DFT results

V_Si near the polar-face nitrided SiO$_2$–4H-SiC interface (3.8 Å into the 4H-SiC from interface 2, the C face, (000-1), of 4H-SiC against nitrided SiO2, at a site bonded to 4 C) was studied in hybrid DFT (HSE06) (remark: one site in one model; a metastable level; the defect moves or rebonds away from this site; this method missed its lab check; includes rebonding), where its vertical level above valence band of 4H-SiC (charge 0 to -1) equals 3.12 eV, its relaxation energy after the vertical transition (charge 0 to -1) equals 1.14 eV, its vertical level above valence band of 4H-SiC (charge -1 to 0) equals 1.10 eV, its relaxation energy after the vertical transition (charge -1 to 0) equals 0.88 eV and its mass-weighted displacement ΔQ between the charge states (0/-1) equals 9.6 amu^½ Å.
Within hybrid DFT (HSE06), the O interstitial near the Al$_2$O$_3$/4H-SiC(0001) interface (0.4 Å into the amorphous Al2O3 from interface 2, the C face, (000-1), of 4H-SiC against Al2O3, bonded to 1 C + 2 Si at charge +2, bonded to 1 Al + 1 C at charge -2) (remark: one site in one model; one charge is only metastable; this method missed its lab check; includes rebonding) is found to have a vertical level above valence band of 4H-SiC (charge +1 to 0) of 1.39 eV, a relaxation energy after the vertical transition (charge +1 to 0) of 1.82 eV and a mass-weighted displacement ΔQ between the charge states (+1/0) of 13.5 amu^½ Å.